First-principles data

[r2SCAN+rVV10] amorphous Ga2O3 network, one Kr atom, at one cell's bottleneck, in a ring of 5 Ga and 5 O atoms, centred 1.58 Å from the nearest atom of the undisturbed glass, closest contact Kr to Ga 2.58 Å (remark: not checked against measurements; a learned potential made the glass; bonds of the glass change; a lower path may be missing): gas permeation barrier, taken as the maximum insertion energy along the easiest path through the glass with respect to the free gas = 4.50 eV, percolation barrier for diffusion through the glass, measured from the deepest site = 2.91 eV, ΔE_ZPE for the barrier to permeation = 0.02 eV
[r2SCAN on r2SCAN+rVV10 geometries] amorphous Si40O40N18C10H14 cell representing SiOCN with 11 at.% H, one triplet O2 molecule, at one cell's bottleneck, in a ring of 12 Si, 5 C, 4 N and 3 O atoms, centred 1.34 Å from the nearest atom of the undisturbed glass, closest contact O to H 2.14 Å (remark: not checked against measurements; the glass is a bond-switching model; the search can miss sites where the gas takes an electron or reacts; the barrier is only a lower bound for its path): gas permeation barrier, taken as the maximum insertion energy along the easiest path through the glass with respect to the free gas = 0.72 eV, percolation barrier for diffusion through the glass, measured from the deepest site = 0.84 eV
[r2SCAN on r2SCAN+rVV10 geometries] amorphous GeSe2 network, one HCl molecule, diffusion bottleneck in a single cell, its center 1.69 Å from the closest atom of the guest-free glass, closest contact d(H–Se) = 2.20 Å (remark: not checked against measurements; a learned potential made the glass; the gas only turns or shifts at the saddle; the barrier is only a lower bound for its path; a lower path may be missing; the top is approximate, as no saddle converged): gas permeation barrier, taken as the maximum insertion energy along the easiest path through the glass with respect to the free gas = 1.01 eV
[PBE0-D3(BJ) on r2SCAN+rVV10 geometries] a-SiOₓ (x = 1.75, Si40O70 model), one NH3 molecule, at one cell's bottleneck, in a ring of 7 Si and 7 O atoms, centred 1.78 Å from the nearest atom of the undisturbed glass, closest contact N to Si 1.93 Å (remark: not checked against measurements; the glass is a bond-switching model): gas permeation barrier, taken as the maximum insertion energy along the easiest path through the glass with respect to the free gas = 0.42 eV, percolation barrier for diffusion through the glass, measured from the deepest site = 1.07 eV
[PBE0-D3(BJ) on r2SCAN+rVV10 geometries] amorphous CaMgSi2O6 network, one N2 molecule, at one cell's bottleneck, in a ring of 1 Ca, 1 Mg, 4 Si and 6 O atoms, centred 1.71 Å from the nearest atom of the undisturbed glass, closest contact N to Ca 2.47 Å (remark: not checked against measurements; a learned potential made the glass; bonds of the glass change): gas permeation barrier, taken as the maximum insertion energy along the easiest path through the glass with respect to the free gas = 2.02 eV, percolation barrier for diffusion through the glass, measured from the deepest site = 1.42 eV
[PBE0-D3(BJ) on r2SCAN+rVV10 geometries] amorphous MgAl2O4, one triplet O2 molecule, at one cell's bottleneck, centred 1.05 Å from the nearest atom of the undisturbed glass, closest contact O to Al 2.02 Å (remark: not checked against measurements; a learned potential made the glass; bonds of the glass change; the search can miss sites where the gas takes an electron or reacts; for the intact gas, which may also react with the glass; what the saddle joins is unconfirmed; the gas is partly an ion, which semilocal DFT favours; some of the gas's spin passes to the glass; another electronic state may be lower; a lower path may be missing; the top is approximate, as no saddle converged): gas permeation barrier, taken as the maximum insertion energy along the easiest path through the glass with respect to the free gas = 4.21 eV, percolation barrier for diffusion through the glass, measured from the deepest site = 2.59 eV
[PBE0-D3(BJ) on r2SCAN+rVV10 geometries] amorphous Al2SiO5, one Kr atom (remark: not checked against measurements; a learned potential made the glass; in some cells one of the path's saddles is unconfirmed, so the barrier may be too low): median permeation activation energy EP (5 cells, maximum along the most favorable pathway through the glass, measured from the free gas) = 3.43 eV
[rev-vdW-DF2 on r2SCAN+rVV10 geometries] amorphous TiSi2O6, one N2 molecule, at one cell's bottleneck, in a ring of 1 Ti, 7 Si and 8 O atoms, centred 1.7 Å from the nearest atom of the undisturbed glass, closest contact N to O 2.64 Å (remark: not checked against measurements; a learned potential made the glass): gas permeation barrier, taken as the maximum insertion energy along the easiest path through the glass with respect to the free gas = 1.19 eV, percolation barrier for diffusion through the glass, measured from the deepest site = 1.55 eV